Calculations on a free-standing [110] NW (diameter 0.94 nm) of intermetallic NiAl in Pm-3m, #221 (24 atoms per repeat, as Al12Ni12) with RPBE on rescaled r2SCAN geometries (remark: this method missed its lab check on elements' work functions) yield a work function of 4.23 eV.

With r2SCAN with a full core hole, we obtain for an O atom (neighbours Ga at 1.81 Å (which has 4 O), Zn at 1.92 Å (4 O), In at 2.11 Å (5 O); 2.8 Å from the defect) at an O vacancy (charge 0; the missing O was bonded to 2 In, 1 Ga and 1 Zn; nearest metals Ga at 1.8 Å, In at 2.1 Å, In at 2.1 Å, Zn at 2.5 Å and Ga at 3.5 Å) in amorphous indium gallium zinc oxide with an atomic ratio of In:Ga:Zn = 5:1:3 (1 eV broadening, energy scale calibrated to ZnO's measured peak) (remark: not checked against measurements; a learned potential made the glass) a peak cross-section of the O K-edge absorption (1st of 3 peaks) of 0.70 Mb, a peak cross-section of the O K-edge absorption (2nd of 3 peaks) of 1.08 Mb and a peak cross-section of the O K-edge absorption (3rd of 3 peaks) of 0.33 Mb.

With DFT (r2SCAN), we obtain for Al vacancy in CuAl in C2/m (cell with β = 125°) (remark: not checked against measurements; its lowest form is Cu vacancy plus Cu on Al's site) a migration volume (along b) of 3.2 Å³, a Vineyard attempt frequency (along b) of 5.0 THz and a magnitude of the saddle's imaginary frequency (along b) of 3.1 THz.

Calculations on MoCl5 on an otherwise clean Rh(111) surface (coverage 1.01 per nm², intact) with r2SCAN+rVV10 (remark: this method missed its lab check; the clean slab may have lower forms) yield an adsorption energy (negative if bound) of -5.09 eV.

Calculations on the step in which adsorbed CH2CH2OH and adsorbed O react to give adsorbed CHCH2OH and adsorbed OH on Ru(0001) with r2SCAN+rVV10//rev-vdW-DF2 (remark: the same calculation in rev-vdW-DF2 missed its lab check) yield an activation barrier from the separately adsorbed reactants of 1.50 eV.

Calculations on an isolated pair of neutral N and Ba atoms (lowest electronic state found, classical scattering by the repulsive part of the potential, by centre-of-mass energy) with scalar-relativistic CCSD(T) (remark: not checked against measurements; less sure, as one determinant describes the pair poorly) yield a momentum-transfer cross section (at 3000 eV) of 0.393 Å².

Calculations on Si–C bond cleavage by HF in the low-k organosilicate cluster model Si(CH3)2(OH)-CH3 in aqueous solution (3 further explicit waters, etchant at 1 mol/L, dissociative path) with DLPNO-CCSD(T)/CBS//B3LYP-D4 plus ωB97M-V/SMD solvation (remark: this method missed its lab check) yield a Gibbs energy of the reactant complex relative to the separated reactants (25 °C) of 24.5 kJ/mol, a Gibbs energy of the first transition state relative to the separated reactants (Si-C breaks and H transfer, 25 °C) of 169.1 kJ/mol, a Gibbs energy of the intermediate relative to the separated reactants (with the bond broken and nothing in its place, 25 °C) of 124.0 kJ/mol, a Gibbs energy of the second transition state relative to the separated reactants (Si-F forms, 25 °C) of 151.0 kJ/mol and a Gibbs energy of the product complex relative to the separated reactants (25 °C) of -102.2 kJ/mol.

With ωB97M-V//ωB97X-D3(BJ), we obtain for gaseous Ni(CO)(py) (name: carbonyl(pyridine)nickel) (remark: not checked against measurements) an adiabatic electron affinity of 0.56 eV.

Calculations on the etch step *AlF + HCl(g) → *AlF-Cl + H (on 1 N) (HCl splitting its H-Cl bond) on AlN(10-10), with one F on each top Al and one H on each top N (0.93 nm² cell) with HSE06-D3(BJ)//r2SCAN+rVV10 yield a calculated gap of the thin slab with its surface states (before the step) of 6.05 eV, a highest occupied level of the slab (before the step, relative to vacuum) of -9.18 eV, a lowest unoccupied level of the slab (before the step, relative to vacuum) of -3.14 eV, a calculated gap of the thin slab with its surface states (at the transition state) of 6.02 eV and a calculated gap of the thin slab with its surface states (with the products adsorbed) of 6.03 eV.

With ωB97X-D3(BJ), we obtain for the gas-phase reaction SiCl3(CH2CH2CH3) + cyclo[CH2SiH2CH2SiH2] → SiCl2(CH2CH2CH3)(CH2SiH2CH2SiH2Cl) (second reactant: a molecular model of a carbosilane ring of two Si; surface modeled: a low-k organosilicate) a Hirshfeld charge on the less positive Si at the reaction site in the product of 0.34 e and a Hirshfeld charge on the more positive Si at the reaction site in the product of 0.37 e.

Calculations on a full inhibitor layer of pyridine (bound by pyridine → pyridine*) on OH-terminated amorphous SiO2 (4.1 OH nm⁻²) (1.45 nm² cell, 2.1 molecules per nm²) with HSE06-D3(BJ)//r2SCAN+rVV10 (remark: r2SCAN+rVV10 missed its lab check on layers' densities and losses; one more molecule would fit; one patch of a glass that a learned potential made; the slab has a lower form; this layer may not form) yield a mean reaction energy per molecule of -1.00 eV and a reaction energy of putting back the most weakly held molecule of -0.79 eV.

Calculations on an O vacancy in amorphous Ga-Zn oxide (Ga:Zn = 1:2) (mean over sites, Fermi level at the conduction band minimum, against ½O2) with HISS (remark: a learned potential made the glass; not checked against measurements) yield a formation energy (charge +2) of 5.24 eV and a formation energy (charge 0) of 4.08 eV.

With a collision-limit estimate on ωB97M-V//PBE0-D3(BJ), we obtain for the gas-phase reaction Ga(allyl)Me2 → GaMe2 + allyl (remark: not checked against measurements) a log10 of an upper bound on the high-pressure rate constant in s⁻¹ (200 °C) of -9.2, a log10 of an upper bound on the high-pressure rate constant in s⁻¹ (300 °C) of -4.4 and a log10 of an upper bound on the high-pressure rate constant in s⁻¹ (400 °C) of -1.0.

With DD-RSH-CAM, we obtain for a Be_Al center in ordered In0.125Al0.875N in Cm, #8 (an ordered alloy, on the 4b site with 4 N neighbours at a mean 1.89 Å) (remark: a lower state may be missing; this method missed its lab check on levels) an emission width at 300 K (electron capture at charge 0) of 0.71 eV.

Calculations on an O atom (bonded to 3 In and 1 Ga; 3.35 Å from the defect) at an O vacancy holding one H (charge -1; as H on metal; the missing O was bonded to 2 In and 1 Ga; nearest metals In at 2.0 Å, In at 2.0 Å, In at 3.4 Å, In at 3.4 Å and In at 3.5 Å) in amorphous indium-gallium oxide (3:1 In:Ga) with HSE06 on r2SCAN geometries (remark: such values missed their lab check; a learned potential made the glass; metals trap two of the electrons, and in HSE06 such forms are almost never as stable as charge +1) yield a quadrupole coupling C_Q of ¹⁷O of 1.93 MHz.

Calculations on a stack of HfO2/SiO2 on Si0.5Ge0.5(001) strained to Si (interface 2, the first interface of SiO2 with HfO2) with TASK (remark: one small model of the interface; the alloy is an ordered stand-in; the same calculation in HSE06 missed its lab check) yield a valence band offset (VBM of amorphous SiO2 less that of amorphous HfO2) of -0.33 eV and a conduction band offset (CBM of amorphous HfO2 less that of amorphous SiO2) of -2.85 eV.

Calculations on an O atom (bonded to 1 In and 2 Ga; 3.33 Å from the defect) at an O vacancy holding one H (charge -1; as H on metal; the missing O was bonded to 2 In, 1 Ga and 1 Zn; nearest metals Zn at 1.9 Å, Ga at 2.0 Å, In at 2.6 Å, In at 2.8 Å and Ga at 3.2 Å) in low-density non-crystalline InGaZnO4 (mass density 5.53 g/cm³) with DFT (r2SCAN) (remark: not checked against measurements; a learned potential made the glass; metals trap two of the electrons, and in HSE06 such forms are almost never as stable as charge +1; without the cell's charged background, about 0.2 eV higher per unit of positive charge; with the core hole its sign may differ) yield an initial-state O 1s binding-energy shift (relative to its element's mean in the defect-free film) of -0.29 eV and an initial-state O 1s binding-energy shift (relative to the same atom without the defect) of -0.19 eV.

Calculations on polar o-ZrO2 with 3.12% of the cations replaced by Mg and 1.56% of the O sites left vacant as compensation (clamped to the polar phase's (111) plane at -1% biaxial strain, in its own lowest orientation, one quasi-random Zr31MgO63 cell) with HSE06 on r2SCAN+rVV10 geometries (remark: not checked against measurements) yield a highest filled level relative to the polar Pca21 film's (aligned at the anions) of 0.00 eV and a lowest empty level relative to the polar Pca21 film's (aligned at the anions) of 0.00 eV.

Calculations on a Se_Ge center in diamond-cubic Ge (neutral, 1e20 defects/cm³) with HSE06 (partly with r2SCAN force constants) + T-matrix and Boltzmann transport (remark: the same calculation in r2SCAN missed its lab check; rough, as its electronic state depends on the k-points; the force constants are rough) yield a lattice thermal conductivity at 300 K (with only the defect's mass change) of 66.3 W/(m K) and a lattice thermal conductivity at 300 K (with only the defect's force-constant change) of 38.3 W/(m K).

Calculations on a vacuum-separated ZrO2 (001) slab containing 12 cation planes and constructed from the non-centrosymmetric orthorhombic structure (space group Pca2_1) (polar axis c, with 2 H2O taken up on each face and 1 × (H⁺ taken off on the positive face and H⁺ added on the negative face) per 27 Å² cell) with one-shot HSE06 on r2SCAN+rVV10 orbitals and geometries (remark: not checked against measurements; sensitive to the arrangement of H; the k-mesh can miss a band edge) yield an ionisation energy (polarization's positive face) of 6.81 eV, an ionisation energy (polarization's negative face) of 5.87 eV, an electron affinity (polarization's positive face) of 1.66 eV, an electron affinity (polarization's negative face) of 0.72 eV and a calculated band gap (counting any surface states) of 5.1 eV.

Calculations on polar orthorhombic (Pca21) HfO2 with Tm on 12.5% of the cation sites and compensating vacancies on 3.12% of the O sites (stress-free, one quasi-random Hf28Tm4O62 cell, single domain, axis 1 the long one and 3 along the polarization as counted from fluorite) with DFT (r2SCAN) (remark: not checked against measurements) yield a piezoelectric constant e33 of -0.64 C/m², a piezoelectric constant e31 of -0.54 C/m², a piezoelectric constant e32 of -1.03 C/m², a piezoelectric constant e15 of 0.10 C/m² and a piezoelectric constant e24 of 0.64 C/m².

With optB88-vdW//rev-vdW-DF2, we obtain for the reaction TiF* + H* → Ti* + HF* on Si-terminated C49-TiSi2(021) (axes a < c < b) (remark: this method puts whole depositions too far uphill) a reaction energy (each species adsorbed separately) of 2.43 eV.

Calculations on W_6 on clean MgO(100) (lowest form found, unreacted with the surface) with DFT-PBEsol (remark: the same calculation in r2SCAN+rVV10 missed its lab check) yield a binding energy per atom against isolated adatoms (positive if bound) of 4.21 eV, an energy to detach one atom as an isolated adatom of 5.40 eV, an energy per atom relative to the bulk metal of 3.29 eV, a binding energy per atom against free atoms (positive if bound) of 5.85 eV, an energy to split into adsorbed clusters of 4 and 2 atoms of 6.26 eV and an energy to split into adsorbed clusters of 3 and 3 atoms of 7.05 eV.

With LAK on r2SCAN geometries, we obtain for an In atom (bonded to 5 O; 2.59 Å from the defect) at an O vacancy holding one H (charge +1; as H on metal; the missing O was bonded to 2 In and 1 Ga; nearest metals Ga at 1.6 Å, In at 2.2 Å, In at 2.6 Å, In at 3.2 Å and In at 3.6 Å) in amorphous In-Ga-Zn oxide (In:Ga:Zn = 3:1:1) (remark: such values missed their lab check, which had only other elements; a learned potential made the glass) a quadrupole coupling C_Q of ¹¹⁵In of 332 MHz.

With r2SCAN+rVV10, we obtain for the reaction HfCp(NMe2)3 → C11H22HfN3* + H* (by C-H scission; HfCp(NMe2)3 = (cyclopentadienyl)tris(dimethylamido)hafnium) on bare Cu(111) (0.88 nm² cell) (remark: not checked against measurements) a reaction energy (from the separated reactants to the adsorbed products) of -0.87 eV.

With RPBE, we obtain for Al-doped Co(0001) with 0.25 ML Al substituted in the surface layer (remark: the added element's arrangement is assumed) a d-band centre of top-layer Co relative to the Fermi level of -1.39 eV.

With HSE06-D3//r2SCAN+rVV10, we obtain for CHF3 on clean Si(100)-p(2×2) with buckled dimers (coverage 0.85 per nm², intact) (remark: the same calculation in r2SCAN+rVV10 missed its lab check) an adsorption energy (negative if bound) of -0.24 eV.

With HSE06 on r2SCAN+rVV10 geometries, we obtain for polar orthorhombic (Pca21) Hf0.5Zr0.5O2 with Gd on 6.25% of the cation sites and compensating vacancies on 1.56% of the O sites ((001) film at -3% biaxial strain, one quasi-random Hf15Zr15Gd2O63 cell) (remark: not checked against measurements; 4f levels left out) a calculated band gap (counting any defect levels) of 4.9 eV.

With hybrid DFT (HSE06), we obtain for amorphous indium gallium oxide (1:1 In:Ga) with one O replaced by Cl (Fermi level at the conduction band minimum, against ½Cl2 and ½O2) (remark: a learned potential made the glass; not checked against measurements; some of its traps are shallow in r2SCAN, and may ionise in a larger cell) a standard deviation over sites of the formation energy (charge -1) of 0.54 eV.

With r2SCAN+rVV10, we obtain for a substrate-free cubic CeO2 film (Fm-3m fluorite phase, (100) orientation, 6 cation layers) (with 4 H2O taken up on each face per 29 Å² cell) (remark: not checked against measurements) a change from the bulk in the spacing between cation layers 1 and 2 (counted from the surface, mean of both faces) of 0.0 %, a change from the bulk in the spacing between cation layers 2 and 3 (counted from the surface, mean of both faces) of 0.0 % and a change from the bulk in the spacing between cation layers 3 and 4 (counted from the surface, mean of both faces) of 0.0 %.

Calculations on the gas-phase reaction Cr(CO)5(NMe3) → Cr(CO)5 + NMe3 with r2SCAN-D4//PBE0-D3(BJ) (remark: this method missed its lab check) yield a bond dissociation enthalpy at 298 K of 129.0 kJ/mol.

With r2SCAN+rVV10, we obtain for one Ru atom on free-standing monolayer 1H-WS2 with two S vacancies, one in each face and as close as they can be (remark: not checked against measurements; the saddle is unconfirmed) a barrier to pass through the sheet from where it lands of 3.44 eV.